Calculated properties

With r2SCAN+rVV10, we obtain for InAl₂P₃ (Cmc2₁) a net moment of 0.00 μB per atom.
Calculations on Ra₆AgS₅ (Cmcm) with r2SCAN+rVV10 yield a net moment of 0.00 μB per atom.
With r²SCAN, we obtain for Nb₄Al₄Si₂C₉ (P-3m1) a net moment of 0.00 μB per atom.
With r²SCAN, we obtain for Ti₃CoNi₂Ga₃ (P-62c) a net moment of 0.00 μB per atom.
Calculations on YCuSn (P6₃mc) with r²SCAN yield a net moment of 0.00 μB per atom.
With r²SCAN, we obtain for Mn₂Co₁₁Pt₇ (P-1) a net moment of 1.58 μB per atom.
Calculations on La₃SbTe₂ (P-3m1) with r2SCAN+rVV10 yield a net moment of 0.00 μB per atom.
Calculations on Ag2CuAsS4 (Pmn21) with r²SCAN yield a net moment of 0.00 μB per atom.
With r2SCAN+rVV10, we obtain for CsAlTe2 (C2/m) a net moment of 0.00 μB per atom.
Calculations on BeThN₂ (Pnma) with r2SCANh yield a net moment of 0.00 μB per atom.
Calculations on RhPtAs4 (P21/c) with r²SCAN yield a net moment of 0.00 μB per atom.
With r2SCAN+rVV10, we obtain for BaSc₆In₇Te₁₄ (R-3) a net moment of 0.00 μB per atom.
Calculations on 2H-YCuO₂ with r²SCAN yield a net moment of 0.00 μB per atom.
With r²SCAN, we obtain for Ba2NdTaO6 (C2/m) (remark: 4f moments left out) a net moment of 0.00 μB per atom.
With HSE, we obtain for MgAl2O4 spinel (Fd-3m) a net moment of 0.00 μB per atom.
Calculations on MnFeCo2Al4 (R-3m) with r²SCAN yield a net moment of 0.03 μB per atom.
Calculations on V9Mn8Fe2 (I4/mmm) with r²SCAN yield a net moment of 0.26 μB per atom.
Calculations on Sr₇Si₂₁N₃₂ (Pm) with r²SCAN yield a net moment of 0.00 μB per atom.
Calculations on lead(II) oxide (Im-3) with HSE yield a net moment of 0.00 μB per atom.
Calculations on Pd₃₆B₇ (C2) with r²SCAN (remark: the magnetic order is undecided) yield a net moment of 0.04 μB per atom.
Calculations on Rb3YTeO6 (R-3c) with r²SCAN yield a net moment of 0.00 μB per atom.
With r²SCAN, we obtain for Tl₃TaO₄ (Imm2) a net moment of 0.00 μB per atom.
Calculations on aluminum antimonide (P4₂/mnm) with r2SCAN+rVV10 yield a net moment of 0.00 μB per atom.
With r²SCAN, we obtain for Sr₉Sn₃O₂ (P-3m1) a net moment of 0.00 μB per atom.